dicobalt diphosphate (Co$_2$P$_2$O$_7$) (space group C2/c) by r²SCAN+U → convex hull distance ΔE$_{hull}$ 9 meV/atom, mass per unit volume 3.90 g/cc
Ti2CSb (space group R-3m) by r2SCAN → imaginary part of the dielectric constant due to interband transitions at 0.5 eV 61, imaginary part of the dielectric constant due to interband transitions at 0.75 eV 39, imaginary part of the dielectric constant due to interband transitions at 1 eV 18, imaginary part of the dielectric constant due to interband transitions at 1.25 eV 20, imaginary part of the dielectric constant due to interband transitions at 1.5 eV 22, imaginary part of the dielectric constant due to interband transitions at 2 eV 19
HgWO$_3$F$_2$ (space group P2$_1$/m) by r2SCAN → effective electron mass at 6° to the a direction 0.94 m0, effective mass of electrons along the crystallographic b axis 1.7 m0, effective mass of electrons at an angle of 6° to the normal of the ab plane 2.1 m0
Ti3MnC2As2 (space group P3m1) by r2SCAN → C$_{abs}$/V of a small sphere in water (400–700 nm) 13 μm²/μm³, C$_{abs}$/V of a small sphere in water (700–1350 nm) 5.3 μm²/μm³
AgAlF$_5$ (space group Immm) by r²SCAN shifted to the HSE06 gap → refractive index in the long-wavelength limit 1.54, electronic dielectric constant 2.38, refractive index n (λ = 589 nm) 1.58, Δn(λ → ∞) 0.107, birefringence at a wavelength of 589 nm 0.119, reciprocal dispersive power 12
Sc$_4$ZrIn$_2$ (space group P$\bar{1}$) by r2SCAN → 3d orbital population per Sc atom (occupied states) 1.8, barycentre of the filled part of the Sc 3d band referenced to the Fermi energy -1.09 eV, 4d orbital population per Zr atom (occupied states) 3.2, barycentre of the filled part of the Zr 4d band referenced to the Fermi energy -1.16 eV, 5s orbital population per In atom (occupied states) 1.2, barycentre of the filled part of the In 5s band referenced to the Fermi energy -5.85 eV
SrEuI$_4$ (space group P2/m) by r²SCAN+rVV10 shifted to the HSE06 gap → refractive index n at 589 nm for polarisation normal to (100) 1.85, c-axis refractive index at 589 nm 1.88, refractive index n along [010] at λ = 589 nm 1.89
La$_2$LuSi$_2$ (space group P4/mbm) by r2SCAN → magnitude of C$_Q$(Lu) 1278 MHz, Lu NQR frequency ν$_{NQR}$ (highest line) 274 MHz, V$_{zz}$ at the Si nucleus 2.56 ×10²¹ V/m², Si quadrupolar asymmetry parameter η$_Q$ 0.35
Bi$_3$MnSe$_6$ (space group R3) by r²SCAN+rVV10 → formation energy from the elements -0.42 eV atom⁻¹
SrCuZn2F8 (space group Cmmm) by r²SCAN+U → magnetic moment per atom 0.08 μ_B/atom
CuMg$_2$(PO$_4$)$_2$ (space group P$\bar{1}$) by r2SCAN → modulus of elasticity in shear 50.1 GPa, tensile modulus 127 GPa, negative ratio of transverse to axial strain 0.27, mass per unit volume 3.50 g/cc, bulk modulus (K) 86.9 GPa, universal anisotropy index A^U 1.0
Ba$_2$Sc$_2$Sb$_2$As (space group I4/mmm) by r²SCAN+rVV10 → unscreened plasma frequency 1.97 eV, rms band velocity at the Fermi level 2.26 ×10⁵ m/s, ρλ 34.4 ×10⁻¹⁶ Ω m², smallest intraband plasma frequency 1.23 eV, ħω_p (max) 2.25 eV, ρ × λ (best axis) 28.0 ×10⁻¹⁶ Ω m²
Sc3Ir2Si4 (space group C2/m) by r2SCAN → 3d orbital population per Sc atom (occupied states) 1.9, barycentre of the filled part of the Sc 3d band referenced to the Fermi energy -2.43 eV, 5d orbital population per Ir atom (occupied states) 8.1, barycentre of the filled part of the Ir 5d band referenced to the Fermi energy -3.86 eV, 3p orbital population per Si atom (occupied states) 3.0, barycentre of the filled part of the Si 3p band referenced to the Fermi energy -4.07 eV
La$_2$Pd$_4$InSn$_3$ (space group P$\bar{4}$m2) by r2SCAN → magnitude of C$_Q$(In) 112 MHz, In NQR frequency ν$_{NQR}$ (highest line) 18.6 MHz
Ca2Ru2Ga2C (space group C2/m) by r2SCAN → imaginary part of the dielectric constant due to interband transitions at 0.5 eV 39, imaginary part of the dielectric constant due to interband transitions at 0.75 eV 30, imaginary part of the dielectric constant due to interband transitions at 1 eV 22, imaginary part of the dielectric constant due to interband transitions at 1.25 eV 23, imaginary part of the dielectric constant due to interband transitions at 1.5 eV 21, imaginary part of the dielectric constant due to interband transitions at 2 eV 15
KCe$_2$Cl$_6$ (space group C2/c) by r²SCAN+U shifted to the HSE06 gap → calculated E$_{onset}$ − E$_g$ 0.05 eV, lowest photon energy with direct absorption coefficient α$_{dir}$ ≥ 10 μm⁻¹ 1.30 eV, α$_{dir}$(589 nm) 3.0 per μm, theoretical maximum power conversion efficiency of a 0.5 μm thick solar cell from direct absorption 29.3 %
CaMg$_7$Si$_8$O$_{24}$ (space group P1) by r2SCAN → m$_h$* (3° from a) 3.9 m0, effective mass of holes at 3° to the b-axis 36 m0
Ca$_2$AsP (space group P$\bar{6}$m2) by r²SCAN+rVV10 → band-gap shift per unit pressure 17.8 meV/GPa, calculated ∂E$_g$/∂(ln V) -0.92 eV, calculated direct-gap volume deformation potential a$_V$ -0.92 eV, bulk modulus (K) 51.8 GPa
KTlSiS$_3$ (space group C2/m) by r²SCAN+rVV10 shifted to the HSE06 gap → refractive index in the long-wavelength limit 2.23, electronic dielectric constant 4.98, refractive index n (λ = 589 nm) 2.35, Δn(λ → ∞) 0.150, birefringence at a wavelength of 589 nm 0.188, reciprocal dispersive power 13
K2PbCeS4 (space group P2/m) by r²SCAN+rVV10 → convex hull distance ΔE$_{hull}$ 0.0 meV/atom, cohesive energy 4.26 eV atom⁻¹, mass per unit volume 4.19 g/cc, formation enthalpy with spin-orbit coupling -1.529 eV atom⁻¹
PuBr$_3$Cl (space group Imma) by r²SCAN+rVV10 → occupied Cl 3p band centre relative to the VBM -2.70 eV
Ca$_4$InGe (space group C2/c) by r2SCAN → imaginary part of the dielectric constant due to interband transitions at 3 eV 6.3, imaginary part of the dielectric constant due to interband transitions at 5 eV 5.1
Ti$_5$H$_6$ (space group Immm) by r2SCAN → DOS(E$_F$) 0.42 per eV per atom
K3IF8 (space group I4/mmm) by r2SCAN → minimum I–F interatomic distance 2.13 Å, minimum K–F interatomic distance 2.68 Å